| Compound | Space group | System | Method | Remark | Result |
|---|---|---|---|---|---|
| AlBP2 | Pmn21 | - | HSE06 | - | theoretical band gap 1.25 eV |
| AgGaGeS4 (AGGS) | I-4, No. 82 | - | SOGGA | - | effective mass of electrons 0.27 m_e |
| Ni4Ga4SiGe | C2/m, No. 12 | - | SOGGA | - | electronic DOS in a window of about ±0.4 eV centered on the Fermi energy 0.289 states/eV per atom |
| Ti4O | Pm-3m, No. 221 | - | MACE-MPA-0 (machine-learned potential) | - | Voigt–Reuss–Hill shear modulus 51.71 GPa; modulus of elasticity (Hill average) 138.3 GPa; single-crystal elastic constant C11 179.5 GPa; single-crystal elastic constant C12 122.4 GPa; single-crystal elastic constant C44 76.94 GPa; isotropic Poisson ratio (VRH) 0.337 |
| PtNi5 | P-6m2, No. 187 | - | r2SCAN | - | electronic DOS in a window of about ±0.2 eV centered on the Fermi energy 1.347 states/eV per atom; spin polarization near EF -77.31 %; largest local spin magnetic moment μ_spin 0.860 μ_B |
| Ta2Al3 | Fdd2, No. 43 | - | SOGGA | - | electronic DOS in a window of about ±0.2 eV centered on the Fermi energy 0.584 states/eV per atom |
| hcp silver | P63/mmc, No. 194 | sheared by +4.5% between the [0001] and [11-20] axes | PET-OMat-S (machine-learned potential) | without LO-TO splitting | highest phonon wavenumber at q = 0 (without LO–TO splitting) 161 cm⁻¹ |
| HfPbO4 | Cmmm, No. 65 | - | GLLB-SC | - | theoretical band gap 2.68 eV |
| MgBeCu2F8 | P-1, No. 2 | - | HSE06 | doubtful: the cell and its end members may not have kept one structure | enthalpy of mixing ΔH_mix from the P21/c end members MgCuF4 and BeCuF4 9.009 meV per atom |
| LaPtSb | I41md | - | r2SCAN | - | cell parameter a 4.400 Å; lattice constant c 16.07 Å; crystal density 9.731 g/cm3; average nearest-neighbor distance ⟨dNN⟩ 2.853 Å |
| ScCdNi4 | F-43m, No. 216 | cell parameters taken from ScMnNi4 | PBEsol | - | lowest ω_opt(Γ) (< 0 if imaginary) 134.0 cm⁻¹ |
| Cd2Zn2S3Se | Amm2, No. 38 | - | PET-OMAD-S (machine-learned potential) | - | cell volume per atom 22.6 Å³ per atom |
| Br3F | Cmc21, No. 36 | under 6 GPa pressure | r²SCAN+D4 | - | cell volume per atom 21.6 Å³ per atom |
| Pb2MgSnTe4 | P4mm | - | PBEsol | - | cell volume per atom 31.2 Å³ per atom |
| SrMnF6 | R-3m, No. 166 | - | r2SCAN | - | theoretical band gap 3.36 eV |
| Zn2BiS | R-3m | - | r²SCAN+rVV10 | - | electronic DOS in a window of about ±0.2 eV centered on the Fermi energy 0.234 states/eV per atom; mean Fermi velocity ⟨vF⟩ 9.115 10⁵ m/s |
| SrCa2N2 | P-3m1 | - | PBEsol | - | bulk modulus K 69 GPa |
| tetragonal barium peroxide | I4/mmm, No. 139 | uniaxially strained by -2% along [100] | DD-r²SCANH | - | theoretical direct band gap 5.149 eV |
| TiCoZn | Cmcm, No. 63 | - | MACE-MPA-0 (machine-learned potential) | - | formation energy -0.30 eV/atom |
| Y2ZnAl3 | P63/mmc, No. 194 | - | HSE06 | - | single-crystal elastic constant C33 124.2 GPa; single-crystal elastic constant C44 53.29 GPa; isotropic Poisson ratio (VRH) 0.217; aggregate compressional wave velocity VP 5.769 km/s; polycrystalline transverse sound velocity 3.470 km/s; Debye temperature from elastic constants 420.2 K |
| WAs2 | C2/m | +3% uniaxial strain along [010], other dimensions held | WC | - | electronic DOS in a window of about ±0.2 eV centered on the Fermi energy 0.435 states/eV per atom |
| GeNb2SiSb2 | P-4m2 | - | PBEsol | without LO-TO splitting | highest phonon wavenumber at q = 0 (without LO–TO splitting) 336 cm⁻¹ |
| Ta2GaC | R3m, No. 160 | - | HSE06 | - | cell volume per atom 14.1 Å³ per atom |
| HfTiTe6 | Pm, No. 6 | - | vdW-DF3-opt1 | - | cell volume per atom 27.5 Å³ per atom |
| MnAu2 | I4/mmm, No. 139 | - | PBEsol | doubtful: it relaxed to a cell whose proportions differ from the given one's by over 8% | cell volume per atom 16.0 Å³ per atom |
| AgSnGaF6 | P312 | at 20 GPa | HSE06+BSE | - | Eb (lowest direct exciton) 0.710 eV; lowest dipole-allowed exciton energy 2.329 eV |
| Ti3W5 | C2 | - | SevenNet-l3i5 (machine-learned potential) | - | formation energy -0.15 eV/atom |
| Rb2MoI4Br2 | I4/mmm, No. 139 | - | LDA | - | electronic DOS in a window of about ±0.2 eV centered on the Fermi energy 0.481 states/eV per atom; spin polarization near EF 99.67 %; largest local spin magnetic moment μ_spin 1.702 μ_B |
| SrMgCdInSn | C2, No. 5 | - | LDA | - | electronic DOS in a window of about ±0.4 eV centered on the Fermi energy 0.274 states/eV per atom |
| La8AgAuAl2 | I4/mmm, No. 139 | - | PBEsol | - | electronic DOS in a window of about ±0.4 eV centered on the Fermi energy 1.010 states/eV per atom; Voigt–Reuss–Hill shear modulus 18.33 GPa; modulus of elasticity (Hill average) 47.37 GPa; isotropic Poisson ratio (VRH) 0.292; aggregate compressional wave velocity VP 2.935 km/s; polycrystalline transverse sound velocity 1.590 km/s |
| Co2NiGe2 | R3m, No. 160 | uniaxially strained by +1.6% along [11-20] | r2SCAN | - | cell parameter a 3.869 Å; lattice constant c 13.50 Å; crystal density 9.055 g/cm3; average nearest-neighbor distance ⟨dNN⟩ 2.346 Å; minimum distance from Ni to its nearest neighbors 2.354 Å; first-shell Ni bond distance (max.) 3.011 Å |
| GaSb (gallium antimonide) | R-3m, No. 166 | - | r2SCAN | - | energy relative to zinc blende 84.37 meV per atom |